First-principles data

trigonal ordered W₀.₅Mo₀.₅N [P3m1, no. 156], point defect In_Mo (site 2 of 2), doped with 25% indium / PBE / electronic density of states near the Fermi level (within about 0.4 eV): 0.285 states/eV per atom
trigonal AgCuAl₃ [P3m1, no. 156] / r2SCAN / electronic density of states near the Fermi level (within about 0.4 eV): 0.258 states/eV per atom
VCr₂SeSTe₄, nanosheet / r2SCAN (remark: not the ground state) / electronic density of states near the Fermi level (within about 0.4 eV): 0.415 states/eV per atom / degree of spin polarisation around EF: 39.61 % / maximum atom-resolved spin moment: 2.621 μ_B
rhombohedral MoRe₃S₄Te₄ [R3m, no. 160], neutral point defect V_Te (next to 3 Re), 24-atom supercell / r2SCAN (remark: doubtful) / electronic density of states near the Fermi level (within about 0.4 eV): 0.305 states/eV per atom
Cu2Se [Cmcm], As substituting for Se, 25% As / r2SCAN / electronic density of states near the Fermi level (within about 0.4 eV): 0.179 states/eV per atom
fcc Ac / LDA (VWN) / electronic density of states near the Fermi level (within about 0.4 eV): 1.683 states/eV per atom
orthorhombic Ni₄As₃Bi [Pmm2, no. 25] / PBE / electronic density of states near the Fermi level (within about 0.4 eV): 0.638 states/eV per atom
VCoSb [F-43m], neutral Co-on-V antisite, 24-atom cell / PBEsol (remark: doubtful) / electronic density of states near the Fermi level (within about 0.4 eV): 0.998 states/eV per atom / degree of spin polarisation around EF: 62.99 % / total magnetic moment per cell: 1.994 μ_B / maximum atom-resolved spin moment: 1.355 μ_B
rutile-type RuO₂, neutral point defect Oᵢ, 24-atom supercell / PBEsol / electronic density of states near the Fermi level (within about 0.4 eV): 0.619 states/eV per atom
tetragonal IrPtAl₂ [P4/mmm, no. 123], neutral point defect Al_Pt, 32-atom supercell / PW91 / electronic density of states near the Fermi level (within about 0.4 eV): 0.278 states/eV per atom
rhombohedral CuInSTe [R3m, no. 160], point defect Cd_Cu, 1 of 7 replaced / PBEsol / electronic density of states near the Fermi level (within about 0.4 eV): 0.288 states/eV per atom
hexagonal TaPbS₂ [P6₃/mmc, no. 194], point defect Nb_Ta, doped with 25% niobium / PBE (remark: doubtful: differences from other cells or methods may come from unequal k-meshes, smearings or other settings) / electronic density of states near the Fermi level (within about 0.4 eV): 0.328 states/eV per atom
rhombohedral CdSnSbBi [R3m, no. 160] / PBE / electronic density of states near the Fermi level (within about 0.4 eV): 0.192 states/eV per atom
Ti4InAlN2 [P-6m2], neutral Ti vacancy (site 1 of 2), 32-atom cell / PBE / electronic density of states near the Fermi level (within about 0.4 eV): 0.471 states/eV per atom
monoclinic HfSnS₂Se₂ [P2/m, no. 10], neutral point defect V_Se, biaxial ε∥ = +0.5% on (100), 24 atoms/cell / LDA / electronic density of states near the Fermi level (within about 0.4 eV): 0.143 states/eV per atom
monoclinic Zr₂Ta₅C₇ [C2/m, no. 12] / PBEsol / electronic density of states near the Fermi level (within about 0.4 eV): 0.291 states/eV per atom
NiAs-type CrTe, (112̄0) surface plane, 8.1 Å thick layer / PBEsol / electronic density of states near the Fermi level (within about 0.4 eV): 0.671 states/eV per atom / degree of spin polarisation around EF: 36.56 % / maximum atom-resolved spin moment: 3.381 μ_B
orthorhombic Ga₄AsBi₃ [Amm2, no. 38] / PBE / electronic density of states near the Fermi level (within about 0.4 eV): 0.158 states/eV per atom
WRe₂S₆, nanosheet / PBE (remark: doubtful) / electronic density of states near the Fermi level (within about 0.4 eV): 0.675 states/eV per atom / degree of spin polarisation around EF: 17.25 %
TaS₂, nanosheet / PBEsol (remark: doubtful) / electronic density of states near the Fermi level (within about 0.4 eV): 0.441 states/eV per atom
hexagonal Ti₅Ga₄ [P6₃/mcm, no. 193], point defect Hf_Ti (14-fold site), doped with 10% hafnium / LDA / electronic density of states near the Fermi level (within about 0.4 eV): 1.036 states/eV per atom
trigonal Pt₂Ga₃ [P3̄m1, no. 164], point defect Sn_Ga (11-fold site), doped with 16.7% tin / PBEsol / electronic density of states near the Fermi level (within about 0.4 eV): 0.199 states/eV per atom
monoclinic CoPdTe₄ [P2/m, no. 10], -1.6% biaxial strain in the (001) plane ({10-10} of the parent hexagonal lattice) / PBE / electronic density of states near the Fermi level (within about 0.4 eV): 0.424 states/eV per atom
trigonal HfTaTe₄ [P3̄m1, no. 164], point defect Ti_Hf, 1 of 4 replaced / r2SCAN+D3(BJ) / electronic density of states near the Fermi level (within about 0.4 eV): 0.439 states/eV per atom